Computed values

Calculations on ordered Mg0.25Cd0.75Te (#156) (ε_[1-100] = +2%, uniaxial) with DFT-HSE06 yield a lattice constant a of 4.683 Å, a lattice constant c of 15.05 Å, a density of 5.141 g/cm³, a mean distance to the nearest neighbour of 2.830 Å, a shortest distance from Cd to its first shell of neighbours of 2.841 Å and a longest distance from Cd to its first shell of neighbours of 2.855 Å.
Calculations on Br3Cl2In2Tl3 (#8) with DFT-HSE06 yield a lattice constant a of 15.57 Å, a lattice constant b of 4.695 Å, a lattice constant c of 11.49 Å, a density of 5.240 g/cm³, a mean distance to the nearest neighbour of 3.281 Å and a β of the conventional cell of 119.5 °.